At the r2SCAN+SOC level, C$_4$H$_7$I$_2$NTe$_2$ (space group #9) (remark: doubtful) shows a hole effective mass (harmonic mean over directions) of 2.869 m0.
According to DFT-PBEsol, MgLi$_2$SiS$_4$ (space group #5) has a V/N of 20.0 Å³/atom.